When Be2SnSiAs4 [I-4] ((110) plane strained biaxially by +0.8%) is calculated with r2SCAN, the lowest q = 0 optical phonon frequency ν_opt (minus sign if imaginary) is 101.4 cm⁻¹. We ran PBEsol on MnNi3 [R-3m] and found that its magnetic moment per atom is 1.16 Bohr magnetons per atom. Experiment gives MnNi3 (phase not stated) a saturation moment per atom of 1.02 μB.